Calculated properties

Formula & Space group & observed & Method & Remark & Result \\
\hline
rocksalt potassium fluoride & - & zone-centre LO phonon 326 cm⁻¹ (cubic) & r2SCAN & - & highest phonon at Γ with LO-TO splitting 324 cm⁻¹; LO phonon at Γ 324 cm⁻¹ \\
indium phosphide & - & zone-centre LO phonon 351 cm⁻¹ (300 K, Raman) & revPBE & - & highest phonon at Γ with LO-TO splitting 315 cm⁻¹; LO phonon at Γ 315 cm⁻¹ \\
zirconium trisulfide & P2$_{1}$/m & - & r²SCAN0 & - & highest phonon at Γ with LO-TO splitting 571 cm⁻¹ \\
cubic silicon pyrophosphate & Pa$\bar{3}$ & - & r²SCAN+D3 & - & highest phonon at Γ with LO-TO splitting 1368 cm⁻¹ \\
gadolinium orthoferrite (GdFeO3) & - & - & r²SCAN+D3 & with HSE06's ε∞ & highest phonon at Γ with LO-TO splitting 673 cm⁻¹ \\
cubic diamond (carbon) & - & zone-centre LO phonon 1332.5 cm⁻¹ (diamond, TO and LO equal, Raman) & revPBE+D3 & - & highest phonon at Γ with LO-TO splitting 1314 cm⁻¹ \\
1T-TiSe2 & P-3m1 & - & SCAN & the same as without the splitting, since it is a metal in SCAN & highest phonon at Γ with LO-TO splitting 299 cm⁻¹ \\
Ta4AlC3 & P63/mmc & - & OFR2 & the same as without the splitting, since it is a metal in OFR2 & highest phonon at Γ with LO-TO splitting 673 cm⁻¹ \\
rocksalt cobalt(II) oxide & Fm$\bar{3}$m & zone-centre LO phonon 546 cm⁻¹ & PBE+D3 & D3 may have made this false; the same as without the splitting, since it is a metal in PBE+D3 & highest phonon at Γ with LO-TO splitting 315 cm⁻¹ \\
rutile MgF2 & P42/mnm & - & revPBE & - & highest phonon at Γ with LO-TO splitting 575 cm⁻¹ \\
lithium trivanadate & P2$_{1}$/m & - & PBE & - & highest phonon at Γ with LO-TO splitting 1028 cm⁻¹ \\
spinel zinc gallate & - & - & r²SCAN+D3 & - & highest phonon at Γ with LO-TO splitting 717 cm⁻¹ \\
layered lithium cobalt oxide & - & - & r²SCANh & - & highest phonon at Γ with LO-TO splitting 727 cm⁻¹ \\
silver tungstate & Pnn2 & - & PBE+U & - & highest phonon at Γ with LO-TO splitting 861 cm⁻¹ \\
scheelite strontium tungstate & - & - & r2SCAN & - & highest phonon at Γ with LO-TO splitting 941 cm⁻¹ \\
cubic perovskite barium zirconate & - & - & LDA & - & highest phonon at Γ with LO-TO splitting 714 cm⁻¹ \\